[rev-vdW-DF2//r2SCAN+rVV10] model native oxide of W: a-WO3, 4.1 OH nm⁻², inhibitor layer of butanethiol (bound by BuSH + OH* → C4H9S* + H2O), 1.46 nm² supercell (remark: r2SCAN+rVV10 missed its lab check on layers' densities and losses; one patch of a glass that a learned potential made; the full layer is unfavourable at 200 °C and 100 Pa; this layer may not form): differential reaction energy per molecule between coverages of 3.4 and 4.1 nm⁻² = 0.29 eV
[rev-vdW-DF2] bare (001)-oriented monoclinic HfO2 surface, ordered monolayer of the amine C10H6F17N (R-NH2 → RNH2*, R = 1H,1H,2H,2H-perfluorodecyl) (remark: not checked against measurements; a small difference, which magnifies errors; at one density or more, includes a rearrangement of the surface): ΔE per added molecule (1.90 → 2.53 molecules/nm², ΔE < 0 favorable) = -3.1 eV, ΔE per added molecule (2.53 → 3.79 molecules/nm², ΔE < 0 favorable) = -1.8 eV
[r2SCAN+rVV10 on rev-vdW-DF2 geometries] clean Cu(100), ordered monolayer of the carboxylic acid C13H26O2 (R-COOH → RCOO* + ½ H2, R = dodecyl) (remark: not checked against measurements; a small difference, which magnifies errors): ΔE per added molecule (3.94 → 4.51 molecules/nm², ΔE < 0 favorable) = -1.7 eV, ΔE per added molecule (4.51 → 5.26 molecules/nm², ΔE < 0 favorable) = -2.3 eV
[RPBE//r2SCAN+rVV10] clean Mo(110), inhibitor layer of butylphosphonic acid (bound by BuPO3H2 → PC4H10O3* + ½ H2), 1.54 nm² supercell (remark: r2SCAN+rVV10 missed its lab check on layers' densities and losses): differential reaction energy per molecule between coverages of 3.9 and 4.6 nm⁻² = -0.25 eV, differential reaction energy per molecule between coverages of 4.6 and 5.2 nm⁻² = 1.25 eV, differential reaction energy per molecule between coverages of 5.2 and 5.9 nm⁻² = 3.20 eV
[BEEF-vdW on rev-vdW-DF2 geometries] Al2O3(0001) (α phase, clean surface), ordered monolayer of the thiol C12H23F3S (R-SH → RS* + H*, R = 12,12,12-trifluorododecyl, H* on a surface anion) (remark: not checked against measurements; a small difference, which magnifies errors): ΔE per added molecule (2.56 → 3.41 molecules/nm², ΔE < 0 favorable) = -2.2 eV
[r2SCAN+rVV10 on rev-vdW-DF2 geometries] bare TiN(100), ordered monolayer of the amine C8H19N (R-NH2 → RNH2*, R = octyl) (remark: not checked against measurements; a small difference, which magnifies errors): ΔE per added molecule (3.20 → 3.74 molecules/nm², ΔE < 0 favorable) = -1.4 eV, ΔE per added molecule (3.74 → 4.48 molecules/nm², ΔE < 0 favorable) = -1.1 eV
[optB88-vdW//r2SCAN+rVV10] methylated a-SiO2 slab modeling SiOCH, bearing 2.8 Si-CH3 groups and 1.4 OH groups per nm², inhibitor layer of phenol (bound by phenol → C6H5O* + H*, opening a bond of the surface), 1.45 nm² supercell (remark: r2SCAN+rVV10 missed its lab check on layers' densities and losses; one patch of a glass that a learned potential made; the slab may have a lower form; this layer may not form): differential reaction energy per molecule between coverages of 0 and 0.7 nm⁻² = -1.07 eV, differential reaction energy per molecule between coverages of 0.7 and 1.4 nm⁻² = -0.90 eV, differential reaction energy per molecule between coverages of 1.4 and 2.1 nm⁻² = -1.22 eV, differential reaction energy per molecule between coverages of 2.1 and 2.8 nm⁻² = -0.66 eV, differential reaction energy per molecule between coverages of 2.8 and 3.4 nm⁻² = -0.94 eV
[rev-vdW-DF2//r2SCAN+rVV10] clean W(110), inhibitor layer of butanal (bound by butanal → C4H7O* + ½ H2), 1.48 nm² supercell (remark: r2SCAN+rVV10 missed its lab check on layers' densities and losses): differential reaction energy per molecule between coverages of 4 and 4.7 nm⁻² = -0.03 eV
[optB88-vdW//r2SCAN+rVV10] ruthenium (0001) surface with an ordered (2×2) oxygen adlayer in hcp hollows at 1/4 monolayer coverage, inhibitor layer of aniline (bound by aniline → C6H6N* + ½ H2), 1.76 nm² supercell (remark: r2SCAN+rVV10 missed its lab check on layers' densities and losses): differential reaction energy per molecule between coverages of 0 and 0.6 nm⁻² = -0.98 eV, differential reaction energy per molecule between coverages of 0.6 and 1.1 nm⁻² = -1.03 eV, differential reaction energy per molecule between coverages of 1.1 and 1.7 nm⁻² = -1.04 eV, differential reaction energy per molecule between coverages of 1.7 and 2.3 nm⁻² = -0.97 eV, differential reaction energy per molecule between coverages of 2.3 and 2.8 nm⁻² = -1.10 eV, differential reaction energy per molecule between coverages of 2.8 and 3.4 nm⁻² = -1.33 eV
[optB88-vdW on rev-vdW-DF2 geometries] clean Co(0001), ordered monolayer of the sulfonic acid C4H10O3S (R-SO3H → RSO3* + ½ H2, R = butyl) (remark: not checked against measurements; a small difference, which magnifies errors): ΔE per added molecule (3.17 → 3.81 molecules/nm², ΔE < 0 favorable) = -1.6 eV, ΔE per added molecule (3.81 → 4.76 molecules/nm², ΔE < 0 favorable) = -2.3 eV
[optB88-vdW on rev-vdW-DF2 geometries] adsorbate-free anatase TiO2(101), ordered monolayer of the phosphonic acid C10H6F17O3P (R-PO(OH)2 → RPO3H* + H*, R = 1H,1H,2H,2H-perfluorodecyl, H* on a surface anion) (remark: not checked against measurements; a small difference, which magnifies errors): ΔE per added molecule (2.07 → 2.58 molecules/nm², ΔE < 0 favorable) = -4.1 eV, ΔE per added molecule (2.58 → 3.45 molecules/nm², ΔE < 0 favorable) = -3.3 eV